{"formula": "CrB-type niobium monoboride", "case": "under biaxial strain of +2.25% in the (001) plane", "xc": "DFT (r2SCAN)", "R at 589 nm [%]": 51.85, "n(589 nm)": 3.194, "extinction coefficient k at 589 nm": 2.991, "n(193 nm)": 1.943, "extinction coefficient k at 193 nm": 2.298}
{"formula": "NbC", "sg": "P-6m2", "xc": "DFT-PBEsol", "near-Fermi-level density of states (DOS, window half-width ≈ 0.2 eV) [states/eV per atom]": 0.813, "avg. Fermi velocity v_F [10⁵ m/s]": 3.684}
{"formula": "Ni2PtFeMn2", "sg": "P4mm, tetragonal", "xc": "optB88-vdW", "remark": "doubtful: it includes the strain energy of another functional's geometry", "formation enthalpy [eV atom⁻¹]": -0.07}
{"formula": "CuMn5Ge2", "sg": "Amm2, orthorhombic", "case": "under uniaxial strain of -3% in the [010] direction, other dimensions fixed", "xc": "DFT-PBEsol", "magnetic moment [μB/atom]": 0.99}
{"formula": "Mo2CaO4", "sg": "I41/amd, tetragonal", "xc": "DFT (r2SCAN)", "directional harmonic mean hole mass ⟨1/m_h*⟩⁻¹ [mₑ]": 0.855, "maximum local spin moment [μB]": 2.135}
{"formula": "Ti3WCu3", "sg": "R3m", "xc": "EAM (force field)", "remark": "without LO-TO splitting", "highest phonon wavenumber at q = 0 (without LO–TO splitting) [1/cm]": 272}
{"formula": "PtNbHfS6", "sg": "P3m1, trigonal", "xc": "DFT (r2SCAN)", "near-Fermi-level density of states (DOS, window half-width ≈ 0.2 eV) [states/eV per atom]": 0.261}
{"formula": "Mo3Ru2Nb3", "sg": "Immm, orthorhombic", "xc": "MACE-MPA-0 (machine-learned potential)", "lowest zone-center optical phonon frequency (negative if imaginary) [1/cm]": 60.80}